Calculated properties

crystal	symmetry	system	method	remark	mean electron mass [electron masses]
CaPb3Ge2O8	C2, No. 5	+0.5% uniaxial strain along [010]	r²SCAN	-	1.28
Si2HCl5	P2_1/c, No. 14	at 1.5 GPa	r2SCAN+D3(BJ)	doubtful	2.16
C22H14N2	P2_1/c, No. 14	at 4 GPa	r2SCAN+rVV10	-	1.17
Rb3SbF6	R3, No. 146	+2% biaxial strain in the (0001) plane	HSE06	doubtful	1.95
ScHfNO2	I212121	+2% biaxial strain in the (001) plane	LDA	-	0.63
LiNb13O33	C2/m, No. 12	-	BEEF-vdW	-	0.87
Ga2Al5P7	R3m, No. 160	+2% uniaxial strain along [11-20], other dimensions held	r²SCAN	-	0.36
La4Ti3O12	R-3, No. 148	+3.6% shear strain between [11-20] and [1-100]	r²SCAN	-	1.64
C14H14Cl2CdN2O	P-1, No. 2	-	r2SCAN+D4	doubtful	4.61
Ga5N3O3	Pmm2	on the lattice of Al5N3O3	PBEsol	-	0.24
Ba2AsBr	R-3m, No. 166	-	r²SCAN	-	0.46
Ruddlesden-Popper Ba2SnO4	I4/mmm, No. 139	-	LDA	-	0.38
ordered ZnSe0.5Te0.5	Cm, No. 8	-	r²SCAN	-	0.13
ordered Sn0.25Ge0.75Se0.5Te0.5	R3m, No. 160	-1.5% uniaxial strain along [1-100]	rev-vdW-DF2	doubtful: the gap is so narrow that the bands may be inverted	0.32
Mg2La3YO8	Amm2, No. 38	-	LAK	-	0.56
Mg3Sn2ZnO6	P4mm	at 6 GPa	LDA	-	0.28